* sinoite (disilicon dinitride oxide), B atom occupying a Si lattice site complexed with a N-site vacancy (B_Si–V_N), charge 0, C1 symmetry, local vibrational mode: the 2nd highest of 2, mostly of atoms other than the defect's B, in a phonon gap: DFT-r2SCAN (remark: its lab check passed, but had no case like this; may lie within the host's longitudinal optical band) isotope shift of the harmonic wavenumber (¹⁰B in place of ¹¹B at the defect's B) 3.3 cm-1
* the reaction Ir(CH2CHCHCH2)Cp(g) + 2 HCHO(g) → Ir(s) + 9/2 C2H2(g) + 2 CO(g) + 3 H2(g): ωB97M(2) with measured sublimation enthalpies (remark: the same calculation in ωB97M-V missed its lab check) reaction enthalpy at 298 K 8.91 eV
* the reaction SiH2I2* → SiHI2* + H* on Si-terminated TaSi2(10-12): optB88-vdW//rev-vdW-DF2 (remark: the same calculation in rev-vdW-DF2 missed its lab check; it probably has a faster way to split; no saddle was found on the path) energy of the proposed path's top above the adsorbed reactant 0.16 eV, energy of the proposed path's top relative to the gas-phase reactant -0.99 eV
* beta-silicon nitride, As interstitial defect (As_i): DD-RSH-CAM (remark: a lower state may be missing; this method missed its lab check) transition level above valence band (+2/+1) 2.33 eV, transition level below conduction band (+2/+1) 4.55 eV, transition level above valence band (+1/0) 3.48 eV, transition level below conduction band (+1/0) 3.40 eV, transition level above valence band (0/-1) 3.91 eV, transition level below conduction band (0/-1) 2.97 eV
* pristine W(110), tetrakis(dimethylamido)molybdenum adsorbed on a full inhibitor layer of aniline (bound by aniline → C6H6N* + ½ H2; 2.0 per nm²), 1.48 nm² supercell: rev-vdW-DF2//r2SCAN+rVV10 (remark: not checked against measurements) molecular adsorption energy (negative if bound) -0.83 eV
* surface-bound SiO on IrSi (011) in the b < a < c axis setting, Si-terminated: detailed balance with unit sticking on rev-vdW-DF2 (remark: this method missed its lab check on binding energies) log10 of the desorption rate constant in s⁻¹ (200 °C) -16.8, log10 of the desorption rate constant in s⁻¹ (300 °C) -10.9, log10 of the desorption rate constant in s⁻¹ (400 °C) -6.8
* reaction [Sn(OH)4(H2O)2] + C2H4O2 ⇌ [Sn(C2H3O2)(OH)3(H2O)2] + H2O in aqueous solution, ligand, in any protonation state: acetate: ωB97M-V/SMD//B3LYP-D4 with no outer waters (remark: not checked against measurements, and ωB97M-V/SMD's mean absolute error on binding constants is 8.1 log units) log10 of the equilibrium constant at 25 °C 1.9, standard Gibbs energy of reaction at 25 °C -10.6 kJ/mol
* homogeneous gas reaction in which ReCl5 and Si2H6 swap ligands to yield ReHCl4 and SiH3SiH2Cl: PW6B95-D3(BJ)//ωB97X-D3(BJ) (remark: not checked against measurements; strong spin-orbit coupling is left out) activation enthalpy at 298 K (from separated reactants, triplet path) 36.9 kJ/mol
* (2×1)-reconstructed Si(100) surface with each dimer atom capped by one H, Mo atom (in ClMoO2; bonded to 2 O and Cl, and to Si of the surface) of the adsorbed product of the step Si-H* + MoO2Cl2 → Si-MoO2Cl* + HCl, 0.85 nm⁻² coverage: r2SCAN ΔSCF on r2SCAN+rVV10 geometries (remark: its lab check passed, but had no case like this; its calibration, in a metal, may not carry over; the product may have lower forms; less sure, as electrons probably drifted into a level that the hole pulls down; functionals disagree widely; less sure for a transition metal in a compound) core-level Mo 3d5/2 binding energy (from the vacuum level of the adsorbate-free surface, calibrated to one measured line) 235.35 eV
* gaseous dicarbonyl(cyclopentadienyl)(ethyl)ruthenium (RuCpEt(CO)2), C atom (bonded to H, 2 C and Ru; one of 5 alike), isolated gas-phase molecule: r2SCAN+rVV10 bond length C-H 1.08 Å, shortest bond length C-C 1.41 Å, longest bond length C-C 1.43 Å, bond length C-Ru 2.29 Å
* Σ33 (441)[1-10] symmetric tilt grain boundary in CsCl-type RuAl: DFT-r2SCAN (remark: not checked against measurements) grain boundary energy 1.692 J/m², excess volume per area 0.31 Å
* Mo2N (dimolybdenum nitride) [I4_1/amd], Mn interstitial migration: PBEsol on r2SCAN geometries (remark: not checked against measurements; the host's order may not be its lowest; the perfect host can distort, which makes this less sure; a lower, rearranged form of the interstitial may be missing; a lower path may be missing) migration barrier (in all three dimensions) 0.40 eV, solution energy at the highest saddle (against bulk Mn) 4.44 eV
* the reaction Ru(cyclo[C(C(CH3)2)CHCHC(CH3)CHCH])(chd)* → Ru(chd)* + cyclo[C(C(CH3)2)CHCHC(CH3)CHCH]* on Ru(10-11), chd: 1,3-cyclohexadiene: r2SCAN+rVV10//rev-vdW-DF2 (remark: this method puts whole depositions too far uphill) reaction energy (each species adsorbed separately) -0.87 eV
* amorphous HfO2 surface with an OH density of 6.7 nm⁻², (cyclopentadienyl)tris(dimethylamido)hafnium adsorbed on a full inhibitor layer of ethanethiol (bound by EtSH + OH* → C2H5S* + H2O; 3.3 per nm²), less one molecule per cell,, 1.19 nm² supercell: rev-vdW-DF2//r2SCAN+rVV10 (remark: not checked against measurements; one patch of a glass that a learned potential made) molecular adsorption energy (negative if bound) -1.08 eV
* LiPt3B [P-62m], r2SCAN lattice parameters and atomic positions: r2SCAN+SOC + Boltzmann transport with a constant mean free path (remark: the same calculation in r2SCAN missed its lab check; so anisotropic that a polycrystal's value can lie far from the mean) ordinary weak-field Hall coefficient at 295 K (negative if electron-like) (field along a) 1.37 ×10⁻¹⁰ m³/C, ordinary weak-field Hall coefficient at 295 K (negative if electron-like) (field along c) -3.75 ×10⁻¹⁰ m³/C, ordinary weak-field Hall coefficient at 295 K (negative if electron-like) (averaged over directions) -0.340 ×10⁻¹⁰ m³/C
* gas-phase insertion reaction of SiF2 with TaF5 giving Ta(SiF3)F4: ωB97X-D3(BJ) Ta-F distance (broken bond, in the product) 3.50 Å, Ta-F Mayer bond order (broken bond, in the product) 0.02, Ta-Si distance (new bond in the product) 2.63 Å, Ta-Si Mayer bond order (new bond in the product) 0.93, Si-F distance (new bond in the product) 1.59 Å, Si-F Mayer bond order (new bond in the product) 1.16
* α-quartz SiO2 [P3221], Ag on Si's site, charge 0, spin 1/2, about C2 symmetry: PBEsol on HSE06 geometries (remark: HSE06, which gave the structure, may spread the hole too far) net spin on all the Ag atoms 0.23 electrons, net spin on all the O atoms 0.76 electrons, net spin on all the Si atoms 0.01 electrons
* polar orthorhombic (Pca21) HfO2 with Al on 6.25% of the cation sites, Ti on 3.12% of the cation sites and compensating vacancies on 1.56% of the O sites, stress-free, one quasi-random Hf29Al2TiO63 cell, uniform polarization reversal through the tetragonal structure: r2SCAN+rVV10 (remark: the tetragonal structure is distorted) mean travel of the anions relative to the cations 0.482 Å, effective charge of an anion over its travel -1.96 e
* gas-phase reaction HfCp(OiPr)3 → HfCpH(OiPr)2 + Me2CO: transition-state theory on PBE0-D3(BJ) (remark: not checked against measurements; the saddle lies below the separated products) log10 of the high-pressure rate constant in s⁻¹ (200 °C) -8.8, log10 of the high-pressure rate constant in s⁻¹ (300 °C) -4.9, log10 of the high-pressure rate constant in s⁻¹ (400 °C) -2.1
* an isolated pair of neutral Cs and La atoms, lowest electronic state found, spin-unrestricted: scalar-relativistic LDA (remark: unlike r2SCAN's) net number of unpaired spins (0.35 Å apart) 2, net number of unpaired spins (0.45 Å apart) 0.00, net number of unpaired spins (0.7 Å apart) 2, net number of unpaired spins (0.8 Å apart) 2, net number of unpaired spins (1.3 Å apart) 2, net number of unpaired spins (1.4 Å apart) 0.00
* pair of neutral B and Sn atoms in vacuum, lowest state found, impact parameter b = 0, vs. Ecm: scalar-relativistic LDA (remark: not checked against measurements) distance of closest approach (at 1000 eV) 0.3982 Å, distance of closest approach (at 3000 eV) 0.2525 Å
* the reaction AlCpCl* → AlCl* + (Cp)* on Al/Rh-terminated RhAl(110): RPBE//rev-vdW-DF2 (remark: this method puts whole depositions too far uphill) reaction energy (each species adsorbed separately) -0.11 eV
* reaction Rh(C2H4)2(Cp)* → Rh(C2H4)2* + (Cp)* on Si-terminated MnP-type RhSi(011) (axes b < a < c): RPBE//rev-vdW-DF2 (remark: this method puts whole depositions too far uphill) reaction energy (each species adsorbed separately) -1.22 eV
* SiGe (F-43m) with P on 6.25% of the Ge sites (1.5×10²¹ cm⁻³), ordered alloy, periodic array of neutral dopants, at the undoped r2SCAN lattice, no spin-orbit coupling: TASK on r2SCAN geometries (remark: the same calculation in HSE06 missed its lab check; the sampled k-points may miss some valleys) optical effective mass (undoped host with as many electrons in jellium) 0.380 m_e, unscreened plasma energy (undoped host with as many electrons in jellium) 2.31 eV
* 5-layer stack of MoS2 in AbA BcB CbC BcB CaC stacking, stacking listed bottom to top, anions in uppercase: r2SCAN+rVV10 lattice constant (fixed at the lone layer's) 3.171 Å
* low-density a-InGaZnO4 (ρ = 5.24 g/cm³), Ga atom (bonded to 4 O at 1.83 to 1.86 Å), pristine structure from quench run 8: LAK on r2SCAN geometries (remark: such values missed their lab check; a learned potential made the glass) quadrupole coupling C_Q of ⁷¹Ga -12.3 MHz
* amorphous In-Zn oxide (In:Zn = 1:2), Zn atom (bonded to 4 O at 1.94 to 2.03 Å) (the higher in coupling of 2 such), defect-free, quenched sample 2: HSE06 on r2SCAN geometries (remark: such values missed their lab check; a learned potential made the glass) quadrupole coupling C_Q of ⁶⁷Zn 12.1 MHz
* gas-phase dissociation GaBr3(NHMe2) → GaBr3 + HNMe2: r2SCAN-D4//ωB97X-D3(BJ) (remark: not checked against measurements) bond dissociation energy at 0 K 1.53 eV
* Ti_Al in NiAl(110) (Al/Ni-terminated, site depth 4.2 Å): rev-vdW-DF2 (remark: this method missed its lab check on pure metals) substitution energy (Ti taken from solid Ti, Al returned to solid Al) 0.41 eV
* Al(CH2CHCH2)Cl(ads) → AlCl(ads) + CH2CHCH2(ads) on mixed-terminated (Al/Co) CoAl(110): optB88-vdW//rev-vdW-DF2 (remark: the same calculation in rev-vdW-DF2 missed its lab check) activation barrier from the adsorbed reactant 0.15 eV
* amorphous In-Ga-Zn-O (In:Ga:Zn = 4:2:3), O atom (bonded to 3 In and 1 Ga; 3.94 Å from the defect) (the higher in coupling of 2 such) at an O vacancy holding two H (charge +2; as one H on metal and a hydroxyl; the missing O was bonded to 4 In; nearest metals In at 2.1 Å, In at 2.3 Å, In at 2.6 Å, In at 2.6 Å and In at 3.3 Å): LAK on r2SCAN geometries (remark: such values missed their lab check; a learned potential made the glass) quadrupole coupling C_Q of ¹⁷O 1.58 MHz
* gas-phase dissociative electron attachment e⁻ + Zr(MeCp)Me(OMe) → Zr(MeCp)(OMe)⁻ + CH3: PBE0-D3(BJ)//ωB97X-D3(BJ) (remark: not checked against measurements; a ground state's spin is unsure) thermochemical threshold energy at 0 K 2.62 eV